DFT results

[r2SCAN+rVV10] amorphous silicon-nitrogen-hydrogen (77 at.% Si, 11 at.% N and 12 at.% H, density 2.346 g/cm³) (remark: a learned potential made the glass; this method failed its lab check; its conductivities tend to be low): thermal conductivity at room temperature from Allen-Feldman theory = 0.695 W/m-K, α(300 K) = 0.391 mm²/s
[r2SCAN+rVV10] amorphous C50H50 at 2.273 g/cm³ (remark: a learned potential made the glass; the glass is under strong stress): c_v (harmonic, 100 K) = 0.132 J/g·K, c_v (harmonic, 150 K) = 0.290 J/g·K, c_v (harmonic, 200 K) = 0.473 J/g·K, c_v (harmonic, 250 K) = 0.673 J/g·K, c_v (harmonic, 300 K) = 0.886 J/g·K, c_v (harmonic, 400 K) = 1.31 J/g·K
[r2SCAN+rVV10] a-Hf0.52Al0.32Zr0.16O1.84 (remark: a learned potential made the glass): c_v (harmonic, 100 K) = 0.134 J/g·K, c_v (harmonic, 150 K) = 0.209 J/g·K, c_v (harmonic, 200 K) = 0.270 J/g·K, c_v (harmonic, 250 K) = 0.318 J/g·K, c_v (harmonic, 300 K) = 0.353 J/g·K, c_v (harmonic, 400 K) = 0.400 J/g·K
[a learned potential] a-Ga0.06Ge0.29Te0.65: density (d) = 5.300 g/cm³, atomic number density = 29.504 atoms/nm³, average CN = 2.845
[r2SCAN+rVV10] amorphous Hf50Ba24Si18La8 oxynitride with 42% N (remark: a learned potential made the glass): c_v (harmonic, 100 K) = 0.137 J/g·K, c_v (harmonic, 150 K) = 0.189 J/g·K, c_v (harmonic, 200 K) = 0.230 J/g·K, c_v (harmonic, 250 K) = 0.261 J/g·K, c_v (harmonic, 300 K) = 0.285 J/g·K, c_v (harmonic, 400 K) = 0.316 J/g·K
[r2SCAN+rVV10] a-Ge0.48Si0.12Se0.4 (remark: a learned potential made the glass; this method failed its lab check; its conductivities tend to be low): Allen–Feldman thermal conductivity κ_AF at T = 100 K = 0.206 W/m-K, Allen–Feldman thermal conductivity κ_AF at T = 150 K = 0.224 W/m-K, Allen–Feldman thermal conductivity κ_AF at T = 200 K = 0.232 W/m-K, Allen–Feldman thermal conductivity κ_AF at T = 250 K = 0.236 W/m-K, Allen–Feldman thermal conductivity κ_AF at T = 400 K = 0.241 W/m-K, Allen–Feldman thermal conductivity κ_AF at T = 500 K = 0.242 W/m-K
[r²SCAN] a-O-Hf (33.3 at.% Hf, balance O), Pt in an interstitial position (Pt(i)), mean over sites (remark: the same calculation in HSE06 failed its lab check; a learned potential made the glass): (2+/0) defect level above the top of the valence band = 1.75 eV
[r2SCAN+rVV10] amorphous silicon magnesium boron oxynitride (Mg/(Si+Mg+B) = 0.22, B/(Si+Mg+B) = 0.1, N/(N+O) = 0.25) (remark: a learned potential made the glass): longitudinal acoustic velocity = 6.95 km/s, shear sound velocity = 3.98 km/s
[r2SCAN+rVV10] a-Bi0.46W0.4Te0.14O2.17 (remark: a learned potential made the glass): volumetric mass density = 7.01 g/cm³
[r2SCAN+rVV10] a-Sc0.29Ti0.27Zr0.25La0.19O1.76 (remark: a learned potential made the glass; this method failed its lab check; its conductivities tend to be low): Allen–Feldman thermal conductivity κ_AF at T = 600 K = 1.13 W/m-K
[r2SCAN+rVV10] a-Pb0.4Te0.6O1.6 (remark: a learned potential made the glass): optical dielectric constant = 4.62, ε(0) = 25.2
[r2SCAN+rVV10] a-Si0.5B0.22Mg0.18Al0.1O1.66 (remark: a learned potential made the glass): c_v (harmonic, 500 K) = 1.04 J/g·K, c_v (harmonic, 600 K) = 1.11 J/g·K
[r2SCAN+rVV10] a-Hf0.32Te0.68O2 (remark: a learned potential made the glass; this method failed its lab check; its conductivities tend to be low): Allen–Feldman thermal conductivity κ_AF at T = 600 K = 0.589 W/m-K
[HSE] a-O-Ge (33.3 at.% Ge, balance O), Co-for-Ge substitution (Co(Ge)), mean over sites (remark: this method failed its lab check; a learned potential made the glass; only 2 of 6 sites gave a value): effective U for charge state 0 = 2.08 eV
[r2SCAN with HSE06's shift] amorphous Si72Zr20B8 oxide (remark: a learned potential made the glass): calculated Tauc gap = 6.183 eV, n(633 nm) = 1.561
[r2SCAN+rVV10] amorphous Si60Sr40 oxide (remark: a learned potential made the glass): c_v (harmonic, 500 K) = 0.696 J/g·K, c_v (harmonic, 600 K) = 0.731 J/g·K
[r2SCAN+rVV10] a-Ge0.29As0.22Se0.27S0.22 (remark: a learned potential made the glass): c_v (harmonic, 100 K) = 0.233 J/g·K, c_v (harmonic, 150 K) = 0.291 J/g·K, c_v (harmonic, 200 K) = 0.322 J/g·K, c_v (harmonic, 250 K) = 0.340 J/g·K, c_v (harmonic, 300 K) = 0.350 J/g·K, c_v (harmonic, 400 K) = 0.362 J/g·K
[r2SCAN+rVV10] amorphous silicon aluminum oxynitride (Al/(Si+Al) = 0.07, N/(N+O) = 0.91) (remark: a learned potential made the glass): average Born effective charge of Al = 2.88 e, average Born effective charge of N = -2.44 e, average Born effective charge of O = -2.08 e, average Born effective charge of Si = 3.28 e
[HSE] amorphous Ga2O3, interstitial N (remark: this method missed its lab check; a learned potential made the glass; only 3 of 6 sites gave a value): standard deviation of the vertical -2 → -1 trap level above the valence band edge, taken over sites = 0.30 eV
[r²SCAN] amorphous Ta53Ti28Nb11Si8 oxide (remark: a learned potential made the glass): ε_s = 19.640
[r2SCAN+rVV10] a-Ta0.49Zr0.29Hf0.22O2.25 (remark: a learned potential made the glass): mass per unit volume = 7.548 g/cm³, Young's modulus = 113.260 GPa, ⟨CN_cation⟩ = 6.155, bond length (mean) = 2.053 Å, formation energy relative to the pure elements = -3.341 eV/atom
[r2SCAN+rVV10] a-Hf0.85Ba0.15O1.85 (remark: a learned potential made the glass): volumetric mass density = 8.60 g/cm³
[r2SCAN with HSE06's shift] a-Ge0.15Sb0.11Te0.46Se0.28 (remark: a learned potential made the glass): n(1550 nm) = 3.729
[r2SCAN+rVV10] amorphous Hf62Si38 oxide (remark: a learned potential made the glass): optical dielectric constant = 3.50, ε(0) = 14.2